Calculated properties

When BaSiF6(11-20) [R-3m]/CdZnTe2(100) [P-4m2] [zincblende (110)] is calculated with r²SCAN+rVV10, the work per unit area to separate the interface into two free surfaces is 0.175 J/m², the shortest distance across the interface is 3.10 Å and the interfacial dipole energy is -0.0152 eV.

When LiF(100) [Fm-3m]/TbNiSb(100) [F-43m] is calculated with r²SCAN+rVV10, the work per unit area to separate the interface into two free surfaces is 0.482 J/m², the shortest distance across the interface is 2.05 Å and the interfacial dipole energy is -1.26 eV.

When CdSe(110) [F-43m]/AgAlTe2(110) [I-42d] is calculated with r²SCAN+rVV10, the work per unit area to separate the interface into two free surfaces is 0.887 J/m², the shortest distance across the interface is 2.43 Å and the interfacial dipole energy is -0.0400 eV.

When PbI2(0001) [P63mc] [4H polytype]/CsCl(110) [Pm-3m] is calculated with r²SCAN+rVV10, the work per unit area to separate the interface into two free surfaces is 0.172 J/m², the shortest distance across the interface is 3.67 Å and the interfacial dipole energy is 0.130 eV.

When W(100) [Im-3m]/NdSb(100) [Fm-3m] is calculated with r²SCAN+rVV10, the work per unit area to separate the interface into two free surfaces is 3.59 J/m², the shortest distance across the interface is 2.90 Å and the ΔΦ (W relative to NdSb) is 0.466 eV.

We ran r²SCAN+rVV10 on I41md NbP(103) on F-43m ZnS(110), fit 2 (remark: this method failed a lab check: work of separation) and found that its work per unit area to separate the interface into two free surfaces is 0.567 J/m².

We ran r²SCAN+rVV10 on Pnnm CaCl2(010) on P42/ncm AuI(001), fit 2 and found that its work per unit area to separate the interface into two free surfaces is 0.123 J/m², its shortest distance across the interface is 3.53 Å and its interfacial dipole energy is 0.350 eV.

We ran r²SCAN+rVV10 on LiF(100) [Fm-3m]/ZrSe3(001) [P21/m] and found that its work per unit area to separate the interface into two free surfaces is 0.265 J/m², its shortest distance across the interface is 3.08 Å and its interfacial dipole energy is 0.0872 eV.

When Na2Se(111) [Fm-3m]/NiBr2(0001) [R-3m] is calculated with r²SCAN+rVV10, the work per unit area to separate the interface into two free surfaces is 0.226 J/m², the shortest distance across the interface is 3.06 Å and the interfacial dipole energy is -0.719 eV.

When WC(10-10) [P-6m2]/MnPt(001) [P4/mmm] is calculated with r²SCAN+rVV10, the work per unit area to separate the interface into two free surfaces is 4.76 J/m², the shortest distance across the interface is 2.07 Å and the ΔΦ (WC relative to MnPt) is 1.08 eV.

When the Sc2Si2O7(111)–Re(0001) interface is calculated with r²SCAN+rVV10 (remark: this method failed a lab check: a work of adhesion's change between two substrates), the reversible work per unit area to separate the interface into two free surfaces is 1.49 J/m², the work of adhesion (capped at twice the metal surface energy) is 1.49 J/m² and the contact angle is 122 deg.

When TaS2(0001) [P63/mmc]/NbN(10-10) [P-6m2] is calculated with r²SCAN+rVV10, the work per unit area to separate the interface into two free surfaces is 0.523 J/m², the shortest distance across the interface is 3.05 Å and the ΔΦ (TaS2 relative to NbN) is 0.558 eV.

We ran r²SCAN+rVV10 on Pt(110) [Fm-3m]/Sr2Ta2O7(010) [Cmcm] (remark: this method failed a lab check: work of separation) and found that its work per unit area to separate the interface into two free surfaces is 1.40 J/m².

We ran r²SCAN+rVV10 on Fm-3m HfO2(111) on R-3m B6As(0001) and found that its work per unit area to separate the interface into two free surfaces is 2.11 J/m², its shortest distance across the interface is 1.39 Å and its interfacial dipole energy is -1.20 eV.

When LiF(100) [Fm-3m]/GaAs(100) [F-43m] is calculated with r²SCAN+rVV10, the work per unit area to separate the interface into two free surfaces is 0.344 J/m², the shortest distance across the interface is 2.24 Å and the interfacial dipole energy is -1.42 eV.

When PdTe2(0001) [P-3m1]/C(0001) [P63/mmc] is calculated with r²SCAN+rVV10, the work per unit area to separate the interface into two free surfaces is 0.315 J/m², the shortest distance across the interface is 3.62 Å and the ΔΦ (PdTe2 relative to C) is 0.579 eV.

When Fm-3m CdF2(110) on P-4m2 Ga2AsP(100) [zincblende (110)] is calculated with r²SCAN+rVV10, the work per unit area to separate the interface into two free surfaces is 1.54 J/m², the shortest distance across the interface is 1.91 Å and the interfacial dipole energy is -0.346 eV.

We ran r²SCAN+rVV10 on ZrO2(111) [Fm-3m]/InSe(0001) [P63/mmc] and found that its work per unit area to separate the interface into two free surfaces is 0.261 J/m², its shortest distance across the interface is 3.21 Å and its interfacial dipole energy is 0.00414 eV.

When Fm-3m Na2O(110) on F-43m SiGe(110) is calculated with r²SCAN+rVV10, the work per unit area to separate the interface into two free surfaces is 2.03 J/m², the shortest distance across the interface is 1.72 Å and the interfacial dipole energy is -3.72 eV.

When P-6m2 GaSe(0001) on R-3m Bi2Te2S(0001) is calculated with r²SCAN+rVV10, the work per unit area to separate the interface into two free surfaces is 0.220 J/m², the shortest distance across the interface is 3.74 Å and the interfacial dipole energy is -0.0201 eV.

When CaF2(110) [Fm-3m]/ScAlN2(010) [Pmc21] [wurtzite (10-10)], lattice match 3 is calculated with r²SCAN+rVV10, the work per unit area to separate the interface into two free surfaces is 1.30 J/m², the shortest distance across the interface is 2.07 Å and the interfacial dipole energy is -0.930 eV.

We ran r²SCAN+rVV10 on InF3(01-12) [R-3c]/TiO2(101) [I41/amd] and found that its work per unit area to separate the interface into two free surfaces is 1.02 J/m², its shortest distance across the interface is 2.01 Å and its interfacial dipole energy is 0.854 eV.

We ran r²SCAN+rVV10 on the bixbyite-structured In2O3(110)–Re(0001) interface (remark: this method failed a lab check: a work of adhesion's change between two substrates) and found that its reversible work per unit area to separate the interface into two free surfaces is 2.25 J/m², its work of adhesion (capped at twice the metal surface energy) is 2.25 J/m² and its contact angle is 107 deg.

We ran r²SCAN+rVV10 on RbF(100) [Fm-3m]/MoS2(0001) [P63/mmc] and found that its work per unit area to separate the interface into two free surfaces is 0.253 J/m², its shortest distance across the interface is 3.49 Å and its interfacial dipole energy is -0.294 eV.